Calculated properties

## Pt(CH3)2(CO) + HCl → PtH(CH3)2Cl(CO) (gas phase, oxidative addition)
transition-state theory with Eckart tunneling on ωB97M-V//ωB97X-D3(BJ) results
remark: this method missed its lab check on rates; overstated, as the saddle lies below the reactants; may be far slower at low pressure
log10(k∞/cm³ molecule⁻¹ s⁻¹) at 100 °C: -13.6
log10(k∞/cm³ molecule⁻¹ s⁻¹) at 200 °C: -13.5
log10(k∞/cm³ molecule⁻¹ s⁻¹) at 300 °C: -13.4
log10(k∞/cm³ molecule⁻¹ s⁻¹) at 400 °C: -13.3

## aminated m-HfO2(001) (3.8 μ-NH2 and 3.8 μ-OH per nm²), reaction aniline → NHPh* + H* (by N-H scission), 1.06 nm² cell, gas at 10 Pa
transition-state theory on rev-vdW-DF2//r2SCAN+rVV10 results
remark: this method missed its lab check on sticking probabilities; the slab has a lower form; with estimated vibrations
log k (base 10, k in s⁻¹) for the surface reaction from the adsorbed state at 250 °C: 6.5

## amorphous WO3 slab with a surface OH density of 4.1 per nm², modeling the native oxide on tungsten, HfCl4 adsorbed on a full inhibitor layer of bis(dimethylamino)dimethylsilane (bound by SiMe2(NMe2)2 + 2 H* → SiC4H13N* + C2H7N; 2.0 per nm²), less one molecule per cell,, 1.46 nm² cell, gas at 10 Pa
transition-state theory on r2SCAN+rVV10 results
remark: not checked against measurements; one patch of a glass that a learned potential made; with estimated vibrations
lg θeq for molecular adsorption at 250 °C, with no reactions considered: 0.0

## otherwise chlorine-covered germanium (001)-(2×1) surface, reaction GaCl3(g) → GaCl2* + Cl* (dissociative adsorption) at the two atoms of one dimer (bare Ge and bare Ge), 2.56 nm² cell
r2SCAN+rVV10 results
formed Ga-Ge bond length in the final state (FS): 2.43 Å
formed Cl-Ge bond length in the final state (FS): 2.16 Å

## zinc-blende gallium arsenide, Cd-for-Ga substitution (CdGa), charge -1, no free-carrier scattering, 1e20 defects/cm³
r2SCAN + T-matrix and Boltzmann transport results
remark: this method missed its lab check on dopants that give free carriers
average phonon-defect scattering rate at 0.5 THz due to the mass difference only: 0.0043 ns⁻¹
average phonon-defect scattering rate at 1 THz due to the mass difference only: 0.094 ns⁻¹
average phonon-defect scattering rate at 1.5 THz due to the mass difference only: 0.98 ns⁻¹
average phonon-defect scattering rate at 2 THz due to the mass difference only: 10 ns⁻¹
average phonon-defect scattering rate at 3 THz due to the mass difference only: 8.5 ns⁻¹
average phonon-defect scattering rate at 4 THz due to the mass difference only: 1.8 ns⁻¹

## β-silicon nitride (No. 176), C-for-Si substitution (CSi), neutral, 1e20 defects/cm³
PBEsol (partly with r2SCAN force constants) + T-matrix and Boltzmann transport results
remark: the same calculation in r2SCAN missed its lab check; this method makes the pure crystal's conductivity far too high
average phonon-defect scattering rate at 2 THz due to force-constant changes only: 0.15 ns⁻¹
average phonon-defect scattering rate at 3 THz due to force-constant changes only: 1.2 ns⁻¹
average phonon-defect scattering rate at 4 THz due to force-constant changes only: 2.1 ns⁻¹
average phonon-defect scattering rate at 6 THz due to force-constant changes only: 12 ns⁻¹
average phonon-defect scattering rate at 8 THz due to force-constant changes only: 45 ns⁻¹
average phonon-defect scattering rate at 12 THz due to force-constant changes only: 77 ns⁻¹

## amorphous SiO2 with 4.1 OH per nm², etch step (*O)SiF3 + HCOOH(g) → *OH + SiF3(OCHO)(g) (HCOOH breaking the last Si-O back bond; once the site has reacted with 2 HF), at the Si that starts bonded to F at 1.56, F at 1.57, F at 1.57 and O at 1.60 Å, whose 1.60 Å bond breaks, 1.45 nm² cell
HSE06-D3(BJ)//r2SCAN+rVV10 with a ωB97M-V cluster correction results
remark: r2SCAN+rVV10 missed its lab check on barriers; a higher saddle may lie on the way; one patch of a glass that a learned potential made; one site of one small amorphous model; the saddle covers only a later part of the step; the saddle covers only part of the step; the surface is metastable, as it has a lower form
ΔE‡_rev (adsorbed products → TS): 0.12 eV

## amorphous InGaZnO4 (cooled at 270 K/ps), Ga atom (bonded to 4 O; 3.72 Å from the defect) at an O vacancy (charge 0; the missing O was bonded to 2 In and 1 Zn; nearest metals Zn at 1.7 Å, In at 1.8 Å, In at 2.3 Å, Ga at 3.2 Å and Ga at 3.2 Å)
LAK on r2SCAN geometries results
remark: such values missed their lab check; a learned potential made the glass
nuclear quadrupole coupling constant C_Q of ⁷¹Ga: 19.9 MHz

## vacancy of S beside a vacancy of S across the layer in free-standing monolayer 2H-MoS2
HSE06 hybrid DFT results
remark: not checked against measurements
formation enthalpy of the neutral defect relative to α-S: 5.78 eV
neutral defect formation energy (Mo-rich): 2.86 eV
neutral defect formation energy (S-rich): 5.78 eV

## amorphous In-Ga-Zn-O (In:Ga:Zn = 4:1:1), O atom (of a hydroxyl; neighbours In at 2.12 Å (which has 6 O), In at 2.27 Å (4 O), In at 2.48 Å (6 O); H at 0.987 Å; 0.99 Å from the defect) at interstitial H (charge -1; as a hydroxyl; nearest metals In at 2.3 Å, Zn at 2.4 Å, In at 2.5 Å, Zn at 2.5 Å and In at 2.7 Å)
r2SCAN meta-GGA results
remark: not checked against measurements; a learned potential made the glass; it may ionize in a larger cell; metals trap two of the electrons, and in HSE06 such forms are almost never as stable as charge +1; without the cell's charged background, about 0.2 eV higher per unit of positive charge; with the core hole its sign may differ
initial-state oxygen 1s core-electron binding energy minus its mean value in the film without defects: 0.43 eV
initial-state O 1s core-level binding energy shift relative to the same atom in the defect-free structure: 0.55 eV

## monoclinic gallium oxide, pair made of a C-for-O substitution and the O vacancy (CO–VO), charge +1, spin 1/2, on the O site with 3 Ga at a mean 1.91 Å and the O site with 4 Ga at a mean 2.01 Å, about Cs symmetry, nucleus: Ga with 3 O at 1.87 to 1.89 Å and 1 C at 1.94 Å, 1.94 Å from the atom with the most spin
r2SCAN on HSE06 geometries results
remark: this charge is never the stable one; the isotropic part lacks core polarization; in a test radical the isotropic part was over 25% off the all-electron value
⁶⁹Ga isotropic hyperfine coupling: -123 MHz
b(⁶⁹Ga) (axial hf term, A∥ = a + 2b): 11.4 MHz

## Cu2O(100) with 5.6 bridging OH per nm² (a model of copper's native oxide), Hf(NO3)4 adsorbed, 1.43 nm² cell, gas at 10 Pa
transition-state theory on optB88-vdW//r2SCAN+rVV10 results
remark: not checked against measurements
lg θeq for molecular adsorption at 250 °C, with no reactions considered: -0.4

## Nb1 Rh1 Si1 (No. 62), r2SCAN structure, axes b < a < c
DFT (PBEsol) results
Sharvin conductance per unit area through the (111) plane: 0.170 ×10¹⁵ S/m²

## N(CH3)2-covered Si-terminated C49-TiSi2(021) surface (cell axes a < c < b), 1.36 nm² cell
optB88-vdW//rev-vdW-DF2 results
remark: not checked against measurements
E_f/adsorbate (mean) at 5.2 per nm², gas references CH4, NH3 and H2: 1.24 eV
E_f/adsorbate (mean) at 5.9 per nm², gas references CH4, NH3 and H2: 1.48 eV

## dicobalt hexacarbonyl tert-butylacetylene adsorbed on bare Ir(111), coverage 0.63 per nm², intact
r2SCAN+rVV10 results
remark: at best metastable, as a reacted form is lower in r2SCAN+rVV10
q_ads (Bader, net): 0.12 e
work function change upon adsorption: -0.93 eV

## the gas-phase ion-pair formation e⁻ + Si(NHtBu) → Si⁻ + NHtBu⁺ (rearranged) + e⁻
ωB97M-V//ωB97X-D3(BJ) results
remark: not checked against measurements
thermodynamic energy threshold E_thr at 0 K: 7.84 eV

## amorphous In-Ga-Zn-O (In:Ga:Zn = 2:1:1), O atom (bonded to 1 In, 1 Ga and 1 Zn; 2.75 Å from the defect) at interstitial H (charge +1; as a hydroxyl; nearest metals In at 2.6 Å, Ga at 2.6 Å, In at 2.7 Å, Ga at 2.8 Å and In at 2.8 Å)
LAK on r2SCAN geometries results
remark: such values missed their lab check; a learned potential made the glass
C_Q(¹⁷O): 4.95 MHz

## zinc-blende SiGe (F-43m), P on Ge's site next to a vacancy of Si, an ordered alloy, charge -1, spin 1, about C3v symmetry, nucleus: Si with 4 Ge at 2.40 Å, 6.17 Å from the atom with the most spin, mean of 3 alike
r2SCAN on HSE06 geometries results
remark: the ground state is unsure
net unpaired spin inside the atomic Voronoi polyhedron: 0.012 electrons

## rutile TiO2 with 1 Ti replaced by Ge in a supercell of 8 formula units, (101) film clamped to the lattice of SnO2, space group P1, the ideal rutile cell's axes
DFT-LDA results
remark: the same calculation in PBEsol on the r2SCAN+rVV10 structure missed its lab check
high-frequency dielectric constant along a: 6.06
ε∞ (E ∥ b): 6.10
clamped-ion dielectric constant in the c direction: 7.78

## 8-formula-unit SrZrO3 perovskite supercell with 6 Ba substituted for Sr, one quasi-random cell, stress-free, space group P21/m
DD-PBE0 on r2SCAN+rVV10 geometries results
remark: not checked against measurements; its symmetry isn't settled
computed band gap: 5.24 eV

## reaction GeH2(OH)2(g) + e⁻ → GeH(OH)2(g) + H⁻(g)
B2GP-PLYP-D3(BJ)//ωB97X-D3(BJ) results
remark: not checked against measurements
thermodynamic energy threshold E_thr at 0 K: 2.94 eV

## amorphous In-Ga-Zn-O (In:Ga:Zn = 10:1:1), In atom (bonded to 6 O at 2.09 to 2.44 Å), defect-free, quenched sample 1
LAK on r2SCAN geometries results
remark: such values missed their lab check, which had only other elements; a learned potential made the glass
¹¹⁵In quadrupolar coupling constant C_Q: 260 MHz

## diamond cubic silicon, N-vacancy complex (NSi–VSi), in its lowest form at each charge
r2SCAN meta-GGA results
remark: the spin is unsure
relaxation volume in charge state -1 with the Fermi level at the valence band maximum: -39.8 Å³
relaxation volume in charge state -1 with the Fermi level at the conduction band minimum: -37.0 Å³
lowest (most negative or least positive) strain derivative of the formation energy among defect orientations, (001) biaxial tension, charge state -1, Fermi level at the valence band maximum: 213 meV/%
biaxial strain coefficient of the defect formation energy ((001) plane, tensile positive), highest value over all orientations, charge state -1, Fermi energy at the valence-band edge: 351 meV/%
lowest slope of formation energy vs. tensile strain among defect orientations, uniaxial stress along [110], charge -1, Fermi level at the valence band maximum: 40 meV/%
formation energy change per unit tensile strain under [110] uniaxial stress, highest value over orientations, q = -1, EF at the valence band maximum: 289 meV/%

## the gas-phase dissociation GaMe2(nPr) → GaMe2 + nPr
PBE0-D3(BJ)//ωB97X-D3(BJ) results
remark: not checked against measurements
BDE(0 K): 2.93 eV